Simulation summary

* Au₅Y (P4/mmm): HSE calculated electronic band gap 0.0 eV
* FrHNi (Cmcm): HSE (remark: doubtful) calculated electronic band gap 0.4 eV
* AlGa₄InN₄PSb (Cm): HSE calculated electronic band gap 0.0 eV
* WTeSe4 (P2/m): optB88-vdW calculated electronic band gap 0.0 eV
* bismuth oxyselenide (I4/mmm), under biaxial strain of +3% in the (100) plane, other dimensions fixed: HISS calculated electronic band gap 1.1 eV
* Cs2CdS2 (Ibam): HSE calculated electronic band gap 3.3 eV
* AgAlIn₂ (Amm2): HSEsol calculated electronic band gap 0.0 eV
* Br₈TiZr (P2): r2SCAN+D3(BJ) calculated electronic band gap 2.1 eV
* S₄SrW (I4₁/a), in the CaWS₄ lattice: r2SCAN+SOC calculated electronic band gap 1.3 eV
* Ga₃InP₂Sb₂ (C2): r2SCAN+SOC calculated electronic band gap 0.8 eV
* Au₂PdSn (R3m), in the Au₂CuSn lattice: PBEsol+DMFT calculated electronic band gap 0.0 eV
* In₅P₄Sb (Cm), ε_[100] = +2%, uniaxial: vdW-DF3-opt2 calculated electronic band gap 0.0 eV